Computed values

Crystal & Case & Method & Remark & Energy of the heaped or upright form less the flat-lying form [eV] \\
\hline
Rh6 cluster on a (101)-oriented α-cristobalite SiO$_2$ substrate with NH$_2$ at an areal density of 4.9 nm⁻² & unreacted with the surface & rev-vdW-DF2 & the same calculation in r2SCAN+rVV10 missed its lab check; may include a change of the surface itself; the surface is metastable, as it has a lower form; the flat form isn't level & -1.08 \\